Simulation summary

Compound; Space group; Method; Intrinsic a-axis thermopower at room temperature [μV/K]; Intrinsic a-axis thermopower at 600 K [μV/K]; Intrinsic a-axis thermopower at 900 K [μV/K]; Seebeck coefficient along c at zero doping and T = 300 K [μV/K]; Seebeck coefficient along c at zero doping and T = 600 K [μV/K]; Seebeck coefficient along c at zero doping and T = 900 K [μV/K]
CuSrSb; P63/mmc; HSE06 + spin-orbit coupling; 258; 107; 68; 50; 3; -17